| formula | symmetry | case | functional | remark | result | measured |
|---|---|---|---|---|---|---|
| SnGeSSe | Pmc21 | sheet, 1 layer | rev-vdW-DF2 | - | hole eff. mass (directional harmonic avg.) 0.338 m_0 | - |
| tetragonal Sr2ZrPbO6 | No. 127 | - | DFT-PBEsol | doubtful | hole eff. mass (directional harmonic avg.) 1.999 m_0 | - |
| monoclinic HfMoO5 | No. 8 | - | DFT-PBEsol | - | hole eff. mass (directional harmonic avg.) 4.044 m_0 | - |
| monoclinic ordered AlAs0.5P0.5 | No. 8 | - | DFT (r2SCAN) | - | hole eff. mass (directional harmonic avg.) 0.398 m_0 | - |
| monoclinic ordered GaTe0.25Se0.25S0.5 | No. 8 | two-dimensional structure, 2 layers | r2SCAN+D3(BJ) | - | hole eff. mass (directional harmonic avg.) 0.217 m_0 | - |
| Sn2GeSi3N8 | Pm | - | DFT (r2SCAN) | doubtful | hole eff. mass (directional harmonic avg.) 1.543 m_0 | - |
| monoclinic ordered MgSn0.5Si0.5N2 | No. 7 | - | DFT-PBEsol | - | hole eff. mass (directional harmonic avg.) 1.146 m_0 | - |
| Bi2Te3 | R-3m | - | r2SCAN+D3(BJ) | - | hole eff. mass (directional harmonic avg.) 0.070 m_0 | hole mass 0.21 m_e (300 K) |
| NaBiZr2O6 | C2/m | - | DFT-PBE | - | hole eff. mass (directional harmonic avg.) 1.829 m_0; Voigt–Reuss–Hill shear modulus 30.65 GPa; modulus of elasticity (Hill average) 75.52 GPa; maximum zone-centre phonon frequency ω_max of the modelled cell 742.5 cm⁻¹; polycrystalline Poisson's ratio ν (Hill average) 0.232; v_L (polycrystal) 4.226 km s⁻¹ | - |
| Cu2WS2Se2 | P2 | - | PBE+D3(BJ) | - | hole eff. mass (directional harmonic avg.) 0.802 m_0; Voigt–Reuss–Hill shear modulus 18.67 GPa; modulus of elasticity (Hill average) 46.22 GPa | - |
| triclinic Cd8Zn4Se5S3Te4 | No. 1 | - | PBE+D3 | - | hole eff. mass (directional harmonic avg.) 0.239 m_0 | - |
| trigonal CsTlSnF6 | No. 156 | - | PBE+SOC | doubtful | hole eff. mass (directional harmonic avg.) 2.977 m_0 | - |
| orthorhombic HfSnSi2O8 | No. 71 | - | DFT-PBEsol | - | hole eff. mass (directional harmonic avg.) 1.543 m_0; formation energy referenced to the Cmmm phases of SnSiO4 and HfSiO4 6.900 meV atom⁻¹ | - |
| NaSc3HgSb3As | R3m | - | DFT-PBE | doubtful: the gap is so narrow that the bands may be inverted | hole eff. mass (directional harmonic avg.) 0.524 m_0 | - |
| tetragonal ordered LiZnAs0.5P0.5 | No. 115 | - | RPBE | - | hole eff. mass (directional harmonic avg.) 0.164 m_0; formation energy referenced to the F-43m phases of LiZnP and LiZnAs 5.168 meV atom⁻¹ | - |
| tetragonal lithium selenogallate (LiGaSe2) | No. 122 | - | DFT (r2SCAN) | - | hole eff. mass (directional harmonic avg.) 0.491 m_0 | - |
| trigonal Mg3SnSi2N6 | No. 157 | - | DFT-PBE | doubtful | hole eff. mass (directional harmonic avg.) 1.533 m_0 | - |
| α-mercury(I) molybdate | - | two-dimensional structure, 2 layers | DFT (LDA) | - | hole eff. mass (directional harmonic avg.) 0.792 m_0 | - |
| hexagonal indium(II) telluride (InTe) | No. 187 | - | PBE+D3(BJ) | doubtful: the gap is so narrow that the bands may be inverted | hole eff. mass (directional harmonic avg.) 0.076 m_0 | InTe (tetragonal, I4/mcm): hole mass 0.26 m_e |
| H4MgCdO4 | C2/m | sheet, 2 layers | r2SCAN+D4 | - | hole eff. mass (directional harmonic avg.) 1.121 m_0 | - |
| TiC2O6 | C222 | - | DFT-PBE | - | hole eff. mass (directional harmonic avg.) 2.242 m_0 | - |
| tetragonal ordered LuSi2Ta0.5Nb0.5O8 | No. 115 | - | DFT-PBEsol | - | hole eff. mass (directional harmonic avg.) 2.422 m_0; Voigt–Reuss–Hill shear modulus 105.1 GPa; modulus of elasticity (Hill average) 272.5 GPa; maximum zone-centre phonon frequency ω_max of the modelled cell 1079 cm⁻¹; formation energy referenced to the I-4m2 phases of LuSi2NbO8 and LuSi2TaO8 -0.002 meV atom⁻¹; polycrystalline Poisson's ratio ν (Hill average) 0.297 | - |
| Cd4SeS3 | P-43m | - | DFT (r2SCAN) | - | hole eff. mass (directional harmonic avg.) 0.316 m_0; Voigt–Reuss–Hill shear modulus 16.57 GPa; modulus of elasticity (Hill average) 45.42 GPa; formation energy referenced to the F-43m phases of CdSe and CdS 4.424 meV atom⁻¹; polycrystalline Poisson's ratio ν (Hill average) 0.371; v_L (polycrystal) 4.044 km s⁻¹ | - |
| tetragonal SrPbTi2O6 | No. 121 | - | DFT-PBEsol | doubtful | hole eff. mass (directional harmonic avg.) 1.034 m_0 | - |
| monoclinic ordered Cd0.5Zn0.5WO4 | No. 3 | - | DFT (LDA) | doubtful | hole eff. mass (directional harmonic avg.) 1.049 m_0 | - |
| Se2SiO6 | P21/c | - | DFT-PBEsol | - | hole eff. mass (directional harmonic avg.) 2.586 m_0 | - |
| monoclinic ordered Hf0.8Zr0.2Se2 | No. 12 | two-dimensional structure, 2 layers | rev-vdW-DF2 | - | hole eff. mass (directional harmonic avg.) 0.178 m_0 | - |
| InS | C2/m | sheet, 5 layers | r2SCAN+D4 | - | hole eff. mass (directional harmonic avg.) 0.811 m_0 | - |
| monoclinic ordered Zn0.875Cd0.125S0.5Se0.375Te0.125 | No. 6 | - | DFT-PBE | - | hole eff. mass (directional harmonic avg.) 0.285 m_0; formation energy referenced to the Pm phases of Cd8S4Se3Te and Zn8S4Se3Te 11.50 meV atom⁻¹ | - |
| orthorhombic ordered Sn0.5Si0.5O2 | No. 30 | - | DFT-PBE | doubtful | hole eff. mass (directional harmonic avg.) 1.956 m_0 | - |
| ZrNCl | R-3m | - | DFT (LDA) | - | hole eff. mass (directional harmonic avg.) 0.895 m_0 | - |
| Sn2ZrTiO6 | P4mm | - | DFT-PBEsol | - | hole eff. mass (directional harmonic avg.) 0.476 m_0; maximum zone-centre phonon frequency ω_max of the modelled cell 770.1 cm⁻¹ | - |